DFT results

Within DFT-HSE06, a defect pair of Al replacing Zr and an O vacancy (AlZr–VO) in ZrHfO4 (Pc) (polar orthorhombic phase, Hf and Zr in alternate (001) planes, charge +2, spin 1/2, on the O site with 2 Hf and 2 Zr at a mean 2.19 Å, about C1 symmetry, nucleus: Zr with 7 O at 2.04 to 2.51 Å, 2.51 Å from the atom with the most spin) is found to have a ⁹¹Zr nuclear quadrupole coupling constant (NQCC) of -40.1 MHz, a quadrupole asymmetry parameter of 0.40, a N↑ − N↓ in the atom's Voronoi cell of -0.006 electrons, a s-projected spin magnetization within the atom's PAW sphere of -0.001 electrons and a N_d↑ − N_d↓ in the atom's PAW sphere of -0.005 electrons.
Within DFT-HSE06, a Zr vacancy (VZr) in ZrSiO4 (I4_1/amd) (charge -3, spin 1/2, about Cs symmetry, nucleus: Zr with 8 O at 1.97 to 2.38 Å, 2.37 Å from the atom with the most spin) (remark: this charge is never the stable one; the state is in doubt) is found to have a ⁹¹Zr nuclear quadrupole coupling constant (NQCC) of -45.5 MHz, a quadrupole asymmetry parameter of 0.61, a N↑ − N↓ in the atom's Voronoi cell of -0.009 electrons, a s-projected spin magnetization within the atom's PAW sphere of -0.002 electrons, a net p-electron spin within the atom's projector augmented-wave sphere of -0.001 electrons and a N_d↑ − N_d↓ in the atom's PAW sphere of -0.006 electrons.
A defect pair of interstitial F and interstitial H (F_i–H_i) in baddeleyite (ZrO2) (charge -1, spin 1/2, about C1 symmetry, nucleus: Zr with 7 O at 2.08 to 2.27 Å, 3.24 Å from the atom with the most spin) was studied in r²SCAN on HSE06 geometries (remark: not checked against measurements; this charge is never the stable one), where its ⁹¹Zr nuclear quadrupole coupling constant (NQCC) equals -16.0 MHz.